Computed values

Task: estimate the DFT-LDA result for K2LiHgF6 in Fm-3m, No. 225.
Answer: largest normal-mode wavenumber at the simulation cell's Brillouin-zone center 497.7 cm⁻¹, Hill-averaged Poisson ratio 0.333, polycrystalline longitudinal elastic wave velocity v_l 4.427 km s⁻¹, polycrystalline transverse sound velocity 2.214 km s⁻¹ and θ_D from the mean sound velocity 310.8 K

Task: estimate the MACE-MPA-0 (machine-learned potential) result for ordered Ba0.75Sr0.25Au2AlSn in I4mm, No. 107.
Answer: largest normal-mode wavenumber at the simulation cell's Brillouin-zone center 254.0 cm⁻¹ and ΔE_mix vs. P4/nmm BaAu2AlSn and P4/nmm SrAu2AlSn 0.515 meV/atom

Q: What does SevenNet-0 (machine-learned potential) give for KNaAuAsO4 in I-4, No. 82?
A: The largest normal-mode wavenumber at the simulation cell's Brillouin-zone center is 717.8 cm⁻¹.

Task: estimate the GGA-PBEsol result for Rh8AlGa7 in R3.
Answer: largest normal-mode wavenumber at the simulation cell's Brillouin-zone center 356.2 cm⁻¹ and ΔE_mix vs. P213 RhAl and P213 RhGa -0.518 meV/atom

Task: estimate the GGA-PBEsol result for ordered BaAl1.5Ga0.5O4 in P3, No. 143.
Answer: largest normal-mode wavenumber at the simulation cell's Brillouin-zone center 945.0 cm⁻¹

Q: What does r²SCAN give for Sr2TiSnO6 in Fm-3m, No. 225?
A: The largest normal-mode wavenumber at the simulation cell's Brillouin-zone center is 837.3 cm⁻¹.

Q: What does PET-OMat-S (machine-learned potential) give for rock-salt LaSe in Fm-3m?
A: The largest normal-mode wavenumber at the simulation cell's Brillouin-zone center is 175.3 cm⁻¹.

Task: estimate the GGA-PBEsol result for Ru3Ga in P63/mmc, No. 194.
Answer: largest normal-mode wavenumber at the simulation cell's Brillouin-zone center 255.3 cm⁻¹

Task: estimate the EAM (force field) result for Ag7AuAl6 in Amm2, No. 38.
Answer: largest normal-mode wavenumber at the simulation cell's Brillouin-zone center 238.0 cm⁻¹

Q: What does PET-OMAD-S (machine-learned potential) give for Zr4Ru3Rh in Amm2, No. 38?
A: The largest normal-mode wavenumber at the simulation cell's Brillouin-zone center is 242.5 cm⁻¹.

Task: estimate the PET-OMat-S (machine-learned potential) result for Rh2Al3In3 in Pmc21.
Answer: largest normal-mode wavenumber at the simulation cell's Brillouin-zone center 327.5 cm⁻¹ and ΔE_mix vs. Pnma RhIn3 and Pnma RhAl3 68.80 meV/atom

Q: What does SevenNet-0 (machine-learned potential) give for Ce4S5O3 in P-43m, No. 215?
A: The largest normal-mode wavenumber at the simulation cell's Brillouin-zone center is 329.6 cm⁻¹.

Task: estimate the MACE-MPA-0 (machine-learned potential) result for Ba2SrPbO5 in P-42m, No. 111.
Answer: largest normal-mode wavenumber at the simulation cell's Brillouin-zone center 561.8 cm⁻¹

Task: estimate the PET-MAD-S 1.6 (machine-learned potential) result for ordered CaAl3.5Ga0.5 in C222, No. 21.
Answer: largest normal-mode wavenumber at the simulation cell's Brillouin-zone center 415.2 cm⁻¹

Task: estimate the GGA-PBEsol result for ScBN2 in P3m1, No. 156.
Answer: largest normal-mode wavenumber at the simulation cell's Brillouin-zone center 1064 cm⁻¹

Task: estimate the PET-OMAD-S (machine-learned potential) result for Ti4PdPt3 in Fmm2, No. 42.
Answer: largest normal-mode wavenumber at the simulation cell's Brillouin-zone center 270.0 cm⁻¹ and ΔE_mix vs. Pmma TiPt and Pmma TiPd -5.462 meV/atom

Task: estimate the PET-MAD-S 1.6+D3(BJ) (machine-learned potential) result for TeSePtS6 in Cm.
Answer: largest normal-mode wavenumber at the simulation cell's Brillouin-zone center 339.5 cm⁻¹

Task: estimate the MACE-MPA-0 (machine-learned potential) result for BaPbCu2Te4 in Imma, No. 74.
Answer: largest normal-mode wavenumber at the simulation cell's Brillouin-zone center 158.0 cm⁻¹

Q: What does PET-OMAD-S (machine-learned potential) give for Al4Ga2PN5 in C2, No. 5?
A: The largest normal-mode wavenumber at the simulation cell's Brillouin-zone center is 682.6 cm⁻¹.

Task: estimate the GGA-PBEsol result for La4Sn3PbO4 in I4mm, No. 107.
Answer: largest normal-mode wavenumber at the simulation cell's Brillouin-zone center 508.2 cm⁻¹ and ΔE_mix vs. P4/nmm LaSnO and P4/nmm LaPbO 1.677 meV/atom

Task: estimate the PET-OMAD-S (machine-learned potential) result for SrSiVBiO8 in P3, No. 143.
Answer: largest normal-mode wavenumber at the simulation cell's Brillouin-zone center 948.5 cm⁻¹

Q: What does PET-OMat-S+D3(BJ) (machine-learned potential) give for Ba2CuAgNi2F12 in C2, No. 5?
A: The largest normal-mode wavenumber at the simulation cell's Brillouin-zone center is 449.8 cm⁻¹.

Q: What does PET-OMat-S+D3(BJ) (machine-learned potential) give for ordered Na0.25Li0.75CN in Pm, No. 6?
A: The largest normal-mode wavenumber at the simulation cell's Brillouin-zone center is 2150 cm⁻¹ and the ΔE_mix vs. Pnma LiCN and Pnma NaCN is 7.397 meV/atom.

Q: What does SevenNet-l3i5 (machine-learned potential) give for ordered SrSi0.5Ge0.5S3 in Fm-3m, No. 225?
A: The largest normal-mode wavenumber at the simulation cell's Brillouin-zone center is 344.7 cm⁻¹.